Within r2SCAN meta-GGA, TiNb3 [Fm-3m] is found to have a mean Bader basin volume (Ti) of 12.1 Å³ and a mean Bader basin volume (Nb) of 19.8 Å³.
BaMg<sub>2</sub>CrN<sub>4</sub> [Pmn2<sub>1</sub>] was studied in r2SCAN meta-GGA, where its mean Bader basin volume (Ba) equals 23.9 Å³, its mean Bader basin volume (Mg) equals 5.6 Å³, its mean Bader basin volume (Cr) equals 7.7 Å³ and its mean Bader basin volume (N) equals 17.8 Å³.
Within r2SCAN meta-GGA, Sc<sub>5</sub>Mg<sub>4</sub>Al [P4/mmm] is found to have a mean Bader basin volume (Sc) of 17.0 Å³, a mean Bader basin volume (Mg) of 26.2 Å³ and a mean Bader basin volume (Al) of 34.0 Å³.
Within r2SCAN meta-GGA, AuAs3 [Pmm2] is found to have a mean Bader basin volume (Au) of 21.5 Å³ and a mean Bader basin volume (As) of 19.5 Å³.
Within r2SCAN meta-GGA, Hf<sub>4</sub>TiIn [C2/m] is found to have a mean Bader basin volume (Hf) of 21.6 Å³, a mean Bader basin volume (Ti) of 15.7 Å³ and a mean Bader basin volume (In) of 25.4 Å³.
NiV2Se4 [P-3m1] was studied in r²SCAN+rVV10, where its mean Bader basin volume (Ni) equals 10.8 Å³, its mean Bader basin volume (V) equals 10.5 Å³ and its mean Bader basin volume (Se) equals 25.2 Å³.
Within r2SCAN meta-GGA, La<sub>5</sub>Rh<sub>15</sub>B<sub>4</sub> [P4/mmm] is found to have a mean Bader basin volume (La) of 17.9 Å³, a mean Bader basin volume (Rh) of 17.3 Å³ and a mean Bader basin volume (B) of 7.1 Å³.
AuIr3La8Te4 [R-3m] was studied in r²SCAN+rVV10, where its mean Bader basin volume (La) equals 23.1 Å³, its mean Bader basin volume (Ir) equals 33.8 Å³, its mean Bader basin volume (Au) equals 34.6 Å³ and its mean Bader basin volume (Te) equals 41.8 Å³.
Within r2SCAN meta-GGA, Y12Ni6Bi [Im-3] is found to have a mean Bader basin volume (Y) of 20.4 Å³, a mean Bader basin volume (Ni) of 26.5 Å³ and a mean Bader basin volume (Bi) of 48.4 Å³.
CrP<sub>4</sub> (chromium tetraphosphide) [Cc] was studied in r2SCAN meta-GGA, where its mean Bader basin volume (Cr) equals 10.0 Å³ and its mean Bader basin volume (P) equals 17.1 Å³.
Mg<sub>5</sub>AuGa<sub>2</sub> [Pbam] was studied in r2SCAN meta-GGA, where its mean Bader basin volume (Mg) equals 7.1 Å³, its mean Bader basin volume (Au) equals 41.6 Å³ and its mean Bader basin volume (Ga) equals 38.5 Å³.
rock-salt HoSe [Fm-3m] was studied in r2SCAN meta-GGA, where its mean Bader basin volume (Ho) equals 16.7 Å³ and its mean Bader basin volume (Se) equals 29.6 Å³.
Within r2SCAN meta-GGA, YPt<sub>2</sub>Si<sub>2</sub> [P4/nmm] is found to have a mean Bader basin volume (Y) of 14.8 Å³, a mean Bader basin volume (Pt) of 23.9 Å³ and a mean Bader basin volume (Si) of 11.6 Å³.
Within r2SCAN meta-GGA, Mo<sub>6</sub>SbS<sub>8</sub> [R-3] is found to have a mean Bader basin volume (Mo) of 13.2 Å³, a mean Bader basin volume (Sb) of 22.5 Å³ and a mean Bader basin volume (S) of 21.9 Å³.
Within r2SCAN meta-GGA, Sc<sub>6</sub>PtP<sub>2</sub>Se<sub>3</sub> [C2/m] is found to have a mean Bader basin volume (Sc) of 10.9 Å³, a mean Bader basin volume (Pt) of 30.9 Å³, a mean Bader basin volume (P) of 27.6 Å³ and a mean Bader basin volume (Se) of 29.2 Å³.
Within r2SCAN meta-GGA, Hf<sub>4</sub>VZn<sub>3</sub> [P4/mmm] is found to have a mean Bader basin volume (Hf) of 17.2 Å³, a mean Bader basin volume (V) of 18.0 Å³ and a mean Bader basin volume (Zn) of 19.0 Å³.
Within r2SCAN meta-GGA, ScIrGa<sub>4</sub>Al [P4/mmm] is found to have a mean Bader basin volume (Sc) of 11.3 Å³, a mean Bader basin volume (Ir) of 22.3 Å³, a mean Bader basin volume (Ga) of 17.2 Å³ and a mean Bader basin volume (Al) of 16.7 Å³.
Within r2SCAN meta-GGA, Y<sub>4</sub>Ru<sub>3</sub>Au [P4/mmm] is found to have a mean Bader basin volume (Y) of 14.6 Å³, a mean Bader basin volume (Ru) of 25.8 Å³ and a mean Bader basin volume (Au) of 26.9 Å³.
C<sub>2</sub>H<sub>8</sub>Br<sub>2</sub>N<sub>4</sub>S<sub>2</sub>Se [P2<sub>1</sub>/c] was studied in r²SCAN+rVV10, where its mean Bader basin volume (C) equals 6.4 Å³, its mean Bader basin volume (H) equals 2.9 Å³, its mean Bader basin volume (N) equals 16.2 Å³, its mean Bader basin volume (Se) equals 25.3 Å³, its mean Bader basin volume (S) equals 26.6 Å³ and its mean Bader basin volume (Br) equals 38.9 Å³.
Co<sub>3</sub>NiSi<sub>4</sub> [R3] was studied in r2SCAN meta-GGA, where its mean Bader basin volume (Co) equals 10.9 Å³, its mean Bader basin volume (Ni) equals 10.8 Å³ and its mean Bader basin volume (Si) equals 10.4 Å³.
Within r2SCAN meta-GGA, NiRh9Ir2 [P4/mmm] is found to have a mean Bader basin volume (Ni) of 10.5 Å³, a mean Bader basin volume (Rh) of 13.6 Å³ and a mean Bader basin volume (Ir) of 15.2 Å³.
Within r2SCAN meta-GGA, La<sub>2</sub>Pd<sub>3</sub>AuSn<sub>2</sub> [P3m1] is found to have a mean Bader basin volume (La) of 21.4 Å³, a mean Bader basin volume (Pd) of 21.4 Å³, a mean Bader basin volume (Au) of 25.6 Å³ and a mean Bader basin volume (Sn) of 24.1 Å³.
Within r2SCAN meta-GGA, Ba<sub>3</sub>ReN<sub>4</sub> [Pmn2<sub>1</sub>] is found to have a mean Bader basin volume (Ba) of 30.5 Å³, a mean Bader basin volume (Re) of 14.0 Å³ and a mean Bader basin volume (N) of 18.9 Å³.
Within r2SCAN meta-GGA, V<sub>4</sub>Mo<sub>3</sub>Al [P4/mmm] is found to have a mean Bader basin volume (V) of 11.3 Å³, a mean Bader basin volume (Mo) of 18.5 Å³ and a mean Bader basin volume (Al) of 13.7 Å³.